formula, space group, theory, Fröhlich scattering fraction for electrons in the impurity-free crystal at 900 K [%], "ratio of the maximum n-type power factor along the best axis to the worst-axis power factor at the same carrier concentration (AMSET, 900 K)", AMSET power factor at 900 K and optimal electron doping along the most favourable axis [μW/(cm K²)], "σ (AMSET, ne = 10¹⁹ cm⁻³, T = 900 K) [S/cm]", electron drift mobility μ computed using AMSET at a carrier density of 10¹⁹ cm⁻³ and 900 K [cm2/V·s]
copper cadmium aluminum sulfide CuCdAlS3, "Cm, no. 8", "AMSET without the carriers' screening of phonons (r²SCAN's bands fitted to HSE06's, with spin-orbit coupling)", 95, 1.3, 5.8, 60, 37
stannite-type Ag2ZnSnS4, -, "AMSET without the carriers' screening of phonons (r²SCAN's bands fitted to HSE06's, with spin-orbit coupling)", 92, 1.3, 6.1, 85, 53